| crystal | system | functional | remark | result |
|---|---|---|---|---|
| pristine (110) facet of W | ordered monolayer of the carboxylic acid C13H10O2 (R-COOH → RCOO* + ½ H2, R = biphenyl-4-yl), 3.54 molecules per nm², 1 per cell | BEEF-vdW on rev-vdW-DF2 geometries | not checked against measurements; a carboxylate has bent over, and binds through its carbon too | monolayer formation energy per molecule from the uncoated substrate and the vapor (negative values favorable) -2.04 eV |
| pristine (111) facet of Cu | ordered monolayer of the thiol C12H26S (R-SH → RS* + ½ H2, R = dodecyl), 5.21 molecules per nm², 2 per cell | BEEF-vdW on rev-vdW-DF2 geometries | not checked against measurements; without the metal adatoms that real thiolates bind | monolayer formation energy per molecule from the uncoated substrate and the vapor (negative values favorable) -1.28 eV |
| bare α-Al2O3(0001) slab | ordered monolayer of the thiol C11H25NS (R-SH → RS* + H*, R = 11-aminoundecyl, H* on a surface anion), 5.11 molecules per nm², 1 per cell | rev-vdW-DF2 | not checked against measurements | monolayer formation energy per molecule from the uncoated substrate and the vapor (negative values favorable) -2.33 eV; ΔE_rxn per unit area (vs uncoated surface + gas, negative if exothermic) -11.9 eV/nm² |
| pristine (0001) facet of Ru | ordered monolayer of the carboxylic acid C3H6O2 (R-COOH → RCOO* + ½ H2, R = ethyl), 3.97 molecules per nm², 1 per cell | optB88-vdW on rev-vdW-DF2 geometries | not checked against measurements | monolayer formation energy per molecule from the uncoated substrate and the vapor (negative values favorable) -1.58 eV |